DFT results

Within PBEsol, O14P4SrV2 (P-1) is found to have an a-axis length of 4.808 Å, a unit cell dimension b of 7.122 Å, a c of 7.828 Å, a mass per unit volume of 3.479 g/cm3, an avg. NN distance rNN of 1.615 Å and a minimum distance from V to its nearest neighbors of 1.930 Å.
Within MACE-MPA-0 (machine-learned potential), Ba3HfZrSnO9 (Amm2) is found to have a wavenumber of the lowest-lying optical phonon at the Brillouin zone centre (negative if imaginary) of 75.56 cm-1.
Within PET-OMat-S (machine-learned potential), AsNRu (Pmn21) is found to have an enthalpy of formation of 0.1 eV atom⁻¹.
Pt6Si2Ti (P-62m) was studied in optB88-vdW (remark: doubtful: it includes the strain energy of another functional's geometry), where its enthalpy of formation equals -0.5 eV atom⁻¹.